| formula | space group | case | expt. | functional | electron work function [eV] |
|---|---|---|---|---|---|
| tetragonal LiNi4Al3 | #123 | (104) surface, no spin | - | r2SCAN meta-GGA | 4.51 |
| triclinic LiSr3Pd | #2 | (100) surface | - | r2SCAN meta-GGA | 2.50 |
| tetragonal MnNi2 | #141 | (116) surface | - | r2SCAN meta-GGA | 4.57 |
| cubic TaRu3 | #221 | (221) surface | - | r2SCAN meta-GGA | 4.43 |
| cubic Cr3Si | #223 | (211) surface, no spin | Cr3Si (phase not stated): work function 3.23 eV (1400 K, thermionic emission) | r2SCAN meta-GGA | 4.46 |
| orthorhombic HfRhSi | #62 | (201) surface | - | r2SCAN meta-GGA | 4.11 |
| tetragonal Ca5Ge3 | #140 | (102) surface | - | r2SCAN meta-GGA | 3.02 |
| Co4Pt5 | I4/mmm | (411) surface | - | r2SCAN meta-GGA | 4.98 |